First-principles data

a mean-field microkinetic model on optB88-vdW//rev-vdW-DF2 (worse than guessing on published processes) predicts that thermal ALD of Mo on Mo(110) from MoO2F2, then NH3 (doses: 10 Pa for 2 s then 100 Pa for 10 s, with 5 s purges) (remark: this model missed its lab check; saturation is unsure, as dense layers rebuild the surface; no growth of Mo, with solid MoO2 favoured; that may be false, as this functional puts deposition too far uphill) has a net Mo growth per cycle (400 °C) of 0.00 atoms/nm².